Computed values

V2GaC (space group P63/mmc) (+3.6% uniaxial strain along [11-20]) was studied in r2SCAN+SOC, where its density of states within about 0.2 eV of the Fermi energy equals 0.579 states/eV per atom, its energy difference ΔE with respect to the unstrained lattice equals 13.23 meV atom⁻¹ and its uniaxial tensile stress (negative in compression) equals 9.822 GPa. TiAl₃ (space group Pmmm, no. 47) (in the NiAl₃ lattice) was studied in WC, where its density of states within about 0.2 eV of the Fermi energy equals 0.532 states/eV per atom and its Fermi-surface average of vF equals 3.370 10⁵ m/s. TaO (space group R-3m) was studied in rev-vdW-DF2, where its lowest zone-center optical phonon frequency (negative if imaginary) equals 166.3 cm-1. Y2ZrN3 (space group P-3m1) (at 16 GPa) was studied in HSE, where its density of states within about 0.2 eV of the Fermi energy equals 0.152 states/eV per atom.